DFT results

MnPd2Sn4 [#166]
functional: r²SCAN
ωp: 4.62 eV
rms electron group velocity at EF: 7.30 ×10⁵ m/s
ρ·λ: 17.8 ×10⁻¹⁶ Ω m²
minimum plasma frequency: 3.11 eV
maximum plasma frequency: 5.21 eV
resistivity × MFP along the best axis: 14.1 ×10⁻¹⁶ Ω m²

Ba2MgGa4Al3 [#115]
functional: r²SCAN
ωp: 3.69 eV
rms electron group velocity at EF: 6.47 ×10⁵ m/s
ρ·λ: 25.3 ×10⁻¹⁶ Ω m²
minimum plasma frequency: 2.23 eV
maximum plasma frequency: 4.23 eV
resistivity × MFP along the best axis: 20.2 ×10⁻¹⁶ Ω m²

Na2HgIn3 [Pmm2]
functional: r²SCAN
ωp: 5.37 eV
rms electron group velocity at EF: 9.47 ×10⁵ m/s
ρ·λ: 17.6 ×10⁻¹⁶ Ω m²
minimum plasma frequency: 3.56 eV
maximum plasma frequency: 7.58 eV
resistivity × MFP along the best axis: 10.2 ×10⁻¹⁶ Ω m²

Pd2Ga3 [#164]
functional: r²SCAN
ωp: 5.50 eV
rms electron group velocity at EF: 8.08 ×10⁵ m/s
ρ·λ: 14.8 ×10⁻¹⁶ Ω m²
minimum plasma frequency: 4.54 eV
maximum plasma frequency: 5.92 eV
resistivity × MFP along the best axis: 13.1 ×10⁻¹⁶ Ω m²